Calculated properties

- bare W(110) slab, reaction SiH2(NEt2)2 → SiH2(NEt2)* + NEt2* (SiH2(NEt2)2 = bis(diethylamino)silane) at a full inhibitor layer of butanethiol (bound by BuSH → C4H9S* + ½ H2; 6.1 per nm²), 10 Pa gas pressure, 1.48 nm² cell: transition-state theory on rev-vdW-DF2//r2SCAN+rVV10 (remark: not checked against measurements; from a constrained structure, not a true saddle; the inhibitors move aside, over an unknown barrier; with estimated vibrations) Arrhenius activation energy of the reaction from the adsorbed state at 250 °C 9.03 eV, base-10 logarithm of the unimolecular rate constant from the adsorbed state in s⁻¹ at 250 °C -74.7, decadic logarithm of the reaction probability per incident molecule at 250 °C -90.7
- unpassivated (111)-oriented CoSi2 with a terminal Si-Co-Si trilayer, reaction MoO2Cl2 → MoO2Cl* + Cl* at a full inhibitor layer of butanethiol (bound by BuSH → C4H9S* + H*; 3.6 per nm²), less one molecule per cell,, 10 Pa gas pressure, 1.10 nm² cell: transition-state theory on rev-vdW-DF2//r2SCAN+rVV10 (remark: not checked against measurements; with estimated vibrations) Arrhenius activation energy of the reaction from the adsorbed state at 400 °C 0.35 eV, base-10 logarithm of the unimolecular rate constant from the adsorbed state in s⁻¹ at 400 °C 10.6, log10 of the rate constant of the reverse reaction in s⁻¹ at 400 °C 12.1, log10(r_fwd / s⁻¹) per site at 400 °C, reverse reaction neglected 4.2
- bare Co(0001), reaction [C4H9O3P]H* + MoO2Cl2 → [C4H9O3P]MoOCl2(OH)* at a full inhibitor layer of butylphosphonic acid (bound by BuPO3H2 → PC4H10O3* + ½ H2; 5.4 per nm²), less one molecule per cell,, 1.47 nm² cell, gas at 10 Pa: transition-state theory on optB88-vdW//r2SCAN+rVV10 (remark: not checked against measurements; from a constrained structure, not a true saddle; the top may be a constrained point on the way into the layer; with estimated vibrations) Arrhenius activation energy of the reaction from the adsorbed state at 400 °C 0.90 eV, base-10 logarithm of the unimolecular rate constant from the adsorbed state in s⁻¹ at 400 °C 5.5, log10 of the rate constant of the reverse reaction in s⁻¹ at 400 °C 4.3, log10(r_fwd / s⁻¹) per site at 400 °C, reverse reaction neglected -1.1
- α-cristobalite SiO2(101) with 4.9 single silanols per nm², reaction Ru(PhEt)(Et-chd) → Ru(PhEt)* + Et-chd (with further changes of bonds; Ru(PhEt)(Et-chd) = (1-ethyl-1,4-cyclohexadiene)(ethylbenzene)ruthenium), 1.63 nm² cell, gas at 10 Pa: transition-state theory on r2SCAN+rVV10 (remark: this method missed its lab check on sticking probabilities; a lower path may exist; other bonds change too; the saddle covers only part of the step; the saddle may be that of another motion; with estimated vibrations) Arrhenius activation energy of the reaction from the adsorbed state at 250 °C 1.82 eV, lg(A/s⁻¹) for the forward reaction of the adsorbed reactant, T = 250 °C 12.7, base-10 logarithm of the unimolecular rate constant from the adsorbed state in s⁻¹ at 250 °C -4.8, log10 of the rate constant of the reverse reaction in s⁻¹ at 250 °C 8.2, decadic logarithm of the reaction probability per incident molecule at 250 °C -14.9
- amorphous HfO2 at an OH density of 6.7 per nm² on which Ru(cymene)(chd) has bound as O-Ru(cymene)(chd·H)* by taking H from a surface O-H*, reaction Ru(cymene)(chd·H)* + H2 → RuH(cymene)* + chd·H2, 10 Pa gas pressure, 1.19 nm² cell: transition-state theory on optB88-vdW//r2SCAN+rVV10 (remark: not checked against measurements; a lower path may exist; an unconfirmed saddle; one patch of a glass that a learned potential made; with estimated vibrations) Arrhenius activation energy of the reaction from the adsorbed state at 250 °C 1.23 eV, base-10 logarithm of the unimolecular rate constant from the adsorbed state in s⁻¹ at 250 °C 0.7, decadic logarithm of the reaction probability per incident molecule at 250 °C -13.6
- Si(100)-(2×1), with one H on each dimer atom, carrying the product of Si-H* + MoCp2H2 → Si-MoH2(C5H5)* + CpH, reaction MoH2(C5H5)* + H2 → MoH3* + CpH, 10 Pa gas pressure, 1.18 nm² cell: transition-state theory on r2SCAN+rVV10 (remark: not checked against measurements; a barrierless path may exist; a higher saddle may lie on the way; the precursor's own reaction is doubtful; the saddle covers only part of the step) Arrhenius activation energy of the reaction from the adsorbed state at 250 °C 1.42 eV, lg(A/s⁻¹) for the forward reaction of the adsorbed reactant, T = 250 °C 8.4, base-10 logarithm of the unimolecular rate constant from the adsorbed state in s⁻¹ at 250 °C -5.2, log10 of the rate constant of the reverse reaction in s⁻¹ at 250 °C 2.2, log10(r_fwd / s⁻¹) per site at 250 °C, reverse reaction neglected -11.8
- model native oxide of W: a-WO3, 4.1 OH nm⁻², reaction [C4H9O3P]H* + HfCl4 → [C4H9O3P]HfCl3* + HCl at a full inhibitor layer of butylphosphonic acid (bound by BuPO3H2 + OH* → PC4H10O3* + H2O; 1.4 per nm²), less one molecule per cell,, 10 Pa gas pressure, 1.46 nm² cell: transition-state theory on r2SCAN+rVV10 (remark: not checked against measurements; one patch of a glass that a learned potential made; with estimated vibrations) Arrhenius activation energy of the reaction from the adsorbed state at 250 °C 0.31 eV, lg(A/s⁻¹) for the forward reaction of the adsorbed reactant, T = 250 °C 13.1, base-10 logarithm of the unimolecular rate constant from the adsorbed state in s⁻¹ at 250 °C 10.2, log10 of the rate constant of the reverse reaction in s⁻¹ at 250 °C 12.0, activation energy from the local Arrhenius slope for gaseous product desorption at 250 °C 0.32 eV, log10(ν_des / s⁻¹) of the gaseous product at 250 °C 15.9
- bare Mo(110) slab, reaction [C4H9S]* + InCp → C5H5* + [C4H9S]In (InCp = (cyclopentadienyl)indium) at a full inhibitor layer of butanethiol (bound by BuSH → C4H9S* + ½ H2; 5.9 per nm²), 10 Pa gas pressure, 1.54 nm² cell: transition-state theory on r2SCAN+rVV10 (remark: not checked against measurements; a higher saddle may lie on the way; an unconfirmed saddle; with estimated vibrations) Arrhenius activation energy of the reaction from the adsorbed state at 250 °C 2.17 eV, lg(A/s⁻¹) for the forward reaction of the adsorbed reactant, T = 250 °C 11.7, base-10 logarithm of the unimolecular rate constant from the adsorbed state in s⁻¹ at 250 °C -9.1, decadic logarithm of the reaction probability per incident molecule at 250 °C -23.6
- TiN(100) (clean surface), reaction C2H5S* + H2 → EtSH + H* at a full inhibitor layer of ethanethiol (bound by EtSH → C2H5S* + ½ H2; 5.0 per nm²), 10 Pa gas pressure, 1.78 nm² cell: transition-state theory on rev-vdW-DF2//r2SCAN+rVV10 (remark: r2SCAN+rVV10 missed its lab check on layers' densities and losses; from a constrained structure, not a true saddle; with estimated vibrations) Arrhenius activation energy of the reaction from the adsorbed state at 250 °C 0.88 eV, base-10 logarithm of the unimolecular rate constant from the adsorbed state in s⁻¹ at 250 °C 5.5, decadic logarithm of the reaction probability per incident molecule at 250 °C -13.2
- F-terminated amorphous Al2O3 (7.2 F nm⁻²), reaction F* + MoCl5 → Cl* + MoFCl4 at a full inhibitor layer of aniline (bound by aniline → aniline*; 0.9 per nm²), 10 Pa gas pressure, 1.11 nm² cell: transition-state theory on optB88-vdW//r2SCAN+rVV10 (remark: not checked against measurements; from a constrained structure, not a true saddle; one patch of a glass that a learned potential made; the products lie above the transition state; the slab has a lower form; with estimated vibrations) Arrhenius activation energy of the reaction from the adsorbed state at 400 °C 0.65 eV, base-10 logarithm of the unimolecular rate constant from the adsorbed state in s⁻¹ at 400 °C 8.3, decadic logarithm of the reaction probability per incident molecule at 400 °C -2.9
- hexagonal La2O3(0001) surface with a hydroxyl density of 10.0 OH/nm², reaction Ru(tmm)(CO)3 → RuC7H6O3* (in which the surface's O-H bond parts; Ru(tmm)(CO)3 = tricarbonyl(trimethylenemethane)ruthenium) at a full inhibitor layer of butanethiol (bound by BuSH + OH* → C4H9S* + H2O; 5.8 per nm²), less one molecule per cell,, 10 Pa gas pressure, 1.20 nm² cell: transition-state theory on rev-vdW-DF2//r2SCAN+rVV10 (remark: not checked against measurements; a higher saddle may lie on the way; an unconfirmed saddle; the slab has a lower form; the surface has many forms, and lower ones may exist; with estimated vibrations) Arrhenius activation energy of the reaction from the adsorbed state at 250 °C 2.52 eV, base-10 logarithm of the unimolecular rate constant from the adsorbed state in s⁻¹ at 250 °C -12.0, log10(r_fwd / s⁻¹) per site at 250 °C, reverse reaction neglected -20.8
- bare Rh(111) slab, reaction [C4H9S]* + HfCl4 → Cl* + [C4H9S]HfCl3 at a full inhibitor layer of butanethiol (bound by BuSH → C4H9S* + ½ H2; 7.0 per nm²), 10 Pa gas pressure, 0.99 nm² cell: transition-state theory on optB88-vdW//r2SCAN+rVV10 (remark: not checked against measurements; an inhibitor lifts off the surface, over an unknown barrier; from a constrained structure, not a true saddle; its electronic state is in doubt; r2SCAN+rVV10's magnetism here may be an artefact; with estimated vibrations) Arrhenius activation energy of the reaction from the adsorbed state at 250 °C 3.54 eV, base-10 logarithm of the unimolecular rate constant from the adsorbed state in s⁻¹ at 250 °C -21.9, decadic logarithm of the reaction probability per incident molecule at 250 °C -35.8
- bare TaN(100), cubic phase, distorted, reaction HfCl4 → HfCl3* + Cl* at a full inhibitor layer of ethanol (bound by EtOH → C2H5O* + ½ H2; 7.8 per nm²), 10 Pa gas pressure, 1.54 nm² cell: transition-state theory on rev-vdW-DF2//r2SCAN+rVV10 (remark: not checked against measurements; from a constrained structure, not a true saddle; its electronic state is in doubt; the ideal slab's distortion is peculiar to this cell; with estimated vibrations) Arrhenius activation energy of the reaction from the adsorbed state at 250 °C 3.78 eV, base-10 logarithm of the unimolecular rate constant from the adsorbed state in s⁻¹ at 250 °C -24.8, decadic logarithm of the reaction probability per incident molecule at 250 °C -39.3
- O-precovered Ru(0001) (θ = 0.25 ML, hcp hollows, 2×2 structure), reaction Hf(NMe2)4 → C8H23HfN4* + H* (by C-H scission, on the surface's metal atoms; Hf(NMe2)4 = tetrakis(dimethylamido)hafnium) at a full inhibitor layer of (dimethylamino)trimethylsilane (bound by SiMe3(NMe2) → SiC3H9* + C2H6N*; 1.1 per nm²), less one molecule per cell,, 10 Pa gas pressure, 1.76 nm² cell: transition-state theory on r2SCAN+rVV10 (remark: not checked against measurements; with estimated vibrations) Arrhenius activation energy of the reaction from the adsorbed state at 250 °C 0.72 eV, lg(A/s⁻¹) for the forward reaction of the adsorbed reactant, T = 250 °C 13.1, base-10 logarithm of the unimolecular rate constant from the adsorbed state in s⁻¹ at 250 °C 6.1, log10 of the rate constant of the reverse reaction in s⁻¹ at 250 °C 5.6, decadic logarithm of the reaction probability per incident molecule at 250 °C 0.0
- hydroxylated m-ZrO2(-111), bridging OH coverage 4.5 nm⁻², reaction O-H* + Zr(NMe2)4 → O-Zr(NMe2)3* + HNMe2 (Zr(NMe2)4 = tetrakis(dimethylamido)zirconium) at a full inhibitor layer of butanethiol (bound by BuSH + OH* → C4H9S* + H2O; 3.0 per nm²), less one molecule per cell,, 10 Pa gas pressure, 1.33 nm² cell: transition-state theory on HSE06-D3(BJ)//r2SCAN+rVV10 (remark: not checked against measurements; an unconfirmed saddle; other bonds change too; with estimated vibrations) Arrhenius activation energy of the reaction from the adsorbed state at 250 °C 0.40 eV, base-10 logarithm of the unimolecular rate constant from the adsorbed state in s⁻¹ at 250 °C 9.3, log10 of the rate constant of the reverse reaction in s⁻¹ at 250 °C 10.9, decadic logarithm of the reaction probability per incident molecule at 250 °C -1.0
- non-crystalline Si3N4 with 4.3 surface NH2 and 4.3 surface NH per square nanometer, reaction N-H* + HfCl4 → N-HfCl3* + HCl at a full inhibitor layer of (3-aminopropyl)triethoxysilane (bound by APTES → SiC9H22NO3* + H*; 1.7 per nm²), 10 Pa gas pressure, 1.16 nm² cell: transition-state theory on HSE06-D3(BJ)//r2SCAN+rVV10 (remark: not checked against measurements; its edge-sharing tetrahedra may be unusually reactive; one patch of a glass that a learned potential made; the reference layer relaxed to a lower form; the slab has a lower form; with estimated vibrations) Arrhenius activation energy of the reaction from the adsorbed state at 250 °C 1.43 eV, base-10 logarithm of the unimolecular rate constant from the adsorbed state in s⁻¹ at 250 °C -0.7, decadic logarithm of the reaction probability per incident molecule at 250 °C 0.0
- TiC(100) (clean surface), reaction Ru(tmm)(CO)3 → Ru(tmm)(CO)2* + CO* (Ru(tmm)(CO)3 = tricarbonyl(trimethylenemethane)ruthenium) at a full inhibitor layer of butanethiol (bound by BuSH → C4H9S* + H*; 2.5 per nm²), 10 Pa gas pressure, 1.21 nm² cell: transition-state theory on optB88-vdW//r2SCAN+rVV10 (remark: not checked against measurements; an unconfirmed saddle; with estimated vibrations) Arrhenius activation energy of the reaction from the adsorbed state at 250 °C 0.73 eV, base-10 logarithm of the unimolecular rate constant from the adsorbed state in s⁻¹ at 250 °C 3.7, log10 of the rate constant of the reverse reaction in s⁻¹ at 250 °C 6.8, log10(r_fwd / s⁻¹) per site at 250 °C, reverse reaction neglected -3.1
- bare Cu(111), reaction CoCp(CO)2 → C7H4CoO2* + H* (by C-H scission; CoCp(CO)2 = dicarbonyl(cyclopentadienyl)cobalt), 0.88 nm² cell, gas at 10 Pa: transition-state theory on r2SCAN+rVV10 (remark: this method missed its lab check on sticking probabilities; a structure isn't fully relaxed) Arrhenius activation energy of the reaction from the adsorbed state at 250 °C 1.10 eV, lg(A/s⁻¹) for the forward reaction of the adsorbed reactant, T = 250 °C 13.3, base-10 logarithm of the unimolecular rate constant from the adsorbed state in s⁻¹ at 250 °C 2.7
- disordered RuO2 layer on Ru(0001), with 3.8 OH per nm² (a model of ruthenium's native oxide), carrying the product of O-H* + MoOCl4 → O-MoOCl3* + HCl, reaction MoOCl3* + H2 → MoHOCl2* + HCl, 10 Pa gas pressure, 1.57 nm² cell: transition-state theory on rev-vdW-DF2//r2SCAN+rVV10 (remark: not checked against measurements; its electronic state is in doubt; one patch of a glass that a learned potential made) Arrhenius activation energy of the reaction from the adsorbed state at 250 °C 0.97 eV, base-10 logarithm of the unimolecular rate constant from the adsorbed state in s⁻¹ at 250 °C 1.6, log10 of the rate constant of the reverse reaction in s⁻¹ at 250 °C 10.2, activation energy from the local Arrhenius slope for gaseous product desorption at 250 °C 0.11 eV, log10 k_des (k_des in s⁻¹) for the gaseous product at 250 °C 12.5, decadic logarithm of the reaction probability per incident molecule at 250 °C -12.3
- OH-terminated wurtzite ZnO(0001) with a bridging hydroxyl density of 5.6 nm⁻², reaction Mo(CO)6 → MoC6O6* (in which the surface's O-H bond parts), 10 Pa gas pressure, 1.08 nm² cell: transition-state theory on r2SCAN+rVV10 (remark: this method missed its lab check on sticking probabilities; the polar slab has an unscreened field) Arrhenius activation energy of the reaction from the adsorbed state at 250 °C 0.27 eV, lg(A/s⁻¹) for the forward reaction of the adsorbed reactant, T = 250 °C 12.0, base-10 logarithm of the unimolecular rate constant from the adsorbed state in s⁻¹ at 250 °C 9.4, log10 of the rate constant of the reverse reaction in s⁻¹ at 250 °C 3.1, log10(r_fwd / s⁻¹) per site at 250 °C, reverse reaction neglected 1.2
- model native oxide of Mo: a-MoO3, 4.1 OH nm⁻², reaction [C2H3O2]* + MoO2Cl2 → Cl* + [C2H3O2]MoO2Cl* at a full inhibitor layer of acetic acid (bound by AcOH + OH* → C2H3O2* + H2O; 4.1 per nm²), 10 Pa gas pressure, 1.46 nm² cell: transition-state theory on rev-vdW-DF2//r2SCAN+rVV10 (remark: not checked against measurements; a structure isn't fully relaxed; from a constrained structure, not a true saddle; one patch of a glass that a learned potential made; the reference layer relaxed to a lower form; with estimated vibrations) Arrhenius activation energy of the reaction from the adsorbed state at 400 °C 0.94 eV, base-10 logarithm of the unimolecular rate constant from the adsorbed state in s⁻¹ at 400 °C 6.2, log10 of the rate constant of the reverse reaction in s⁻¹ at 400 °C 5.8, log10(r_fwd / s⁻¹) per site at 400 °C, reverse reaction neglected -3.5
- AlN(0001), with NH2 on three in four of the top Al atoms and NH3 on the rest, carrying the product of Mo(MeCp)(CO)2(NO) → Mo(MeCp)(CO)(NO)* + CO, reaction Mo(MeCp)(CO)(NO)* + H2 → Mo(MeCp)(CO)(NO)(H2) (which leaves the surface), 10 Pa gas pressure, 1.00 nm² cell: transition-state theory on HSE06-D3(BJ)//r2SCAN+rVV10 (remark: not checked against measurements; the polar slab has an unscreened field) Arrhenius activation energy of the reaction from the adsorbed state at 250 °C 0.91 eV, base-10 logarithm of the unimolecular rate constant from the adsorbed state in s⁻¹ at 250 °C 2.4, log10 of the rate constant of the reverse reaction in s⁻¹ at 250 °C 4.7, activation energy from the local Arrhenius slope for gaseous product desorption at 250 °C 0.55 eV, log10 k_des (k_des in s⁻¹) for the gaseous product at 250 °C 11.8, decadic logarithm of the reaction probability per incident molecule at 250 °C -9.7
- NiAl(110) (clean surface), reaction [C4H9S]* + MoO2Cl2 → Cl* + [C4H9S]MoO2Cl at a full inhibitor layer of butanethiol (bound by BuSH → C4H9S* + ½ H2; 6.5 per nm²), 10 Pa gas pressure, 0.92 nm² cell: transition-state theory on r2SCAN+rVV10 (remark: not checked against measurements; a lower path may exist; an inhibitor lifts off the surface, over an unknown barrier; from a constrained structure, not a true saddle; includes a rearrangement of the surface; the top may be a constrained point on the way into the layer; with estimated vibrations) Arrhenius activation energy of the reaction from the adsorbed state at 400 °C 1.42 eV, lg(A/s⁻¹) for the forward reaction of the adsorbed reactant, T = 400 °C 11.6, base-10 logarithm of the unimolecular rate constant from the adsorbed state in s⁻¹ at 400 °C 0.9, decadic logarithm of the reaction probability per incident molecule at 400 °C -11.9
- Si0.5Ge0.5(100) with OH on each dimer's Si and H on its Ge, on alternate sides of the row, reaction Ge-H* + Ru(EtCp)2 → Ge-Ru(EtCp)* + EtCpH (Ru(EtCp)2 = bis(ethylcyclopentadienyl)ruthenium), 10 Pa gas pressure, 1.22 nm² cell: transition-state theory on optB88-vdW//r2SCAN+rVV10 (remark: r2SCAN+rVV10 missed its lab check on sticking probabilities; a lower path may exist; crowded by its periodic images; one random arrangement of the alloy) Arrhenius activation energy of the reaction from the adsorbed state at 250 °C 1.91 eV, base-10 logarithm of the unimolecular rate constant from the adsorbed state in s⁻¹ at 250 °C -5.7, log10 of the rate constant of the reverse reaction in s⁻¹ at 250 °C 2.9, decadic logarithm of the reaction probability per incident molecule at 250 °C -13.4